First-principles data

The reaction HfCl4 → HfCl3* + Cl* at a full inhibitor layer of acetylacetone (enol) (bound by Hacac → C5H7O2* + ½ H2; 2.7 per nm²), less one molecule per cell, on bare Cu(111) (1.48 nm² cell) was studied in r2SCAN+rVV10, where its partial charge of the reacting Cu atom at the transition state from Bader analysis equals 0.01 e, its partial charge of the reacting Hf atom at the transition state from Bader analysis equals 2.20 e and its partial charge of the reacting Cl atom at the transition state from Bader analysis equals -0.62 e.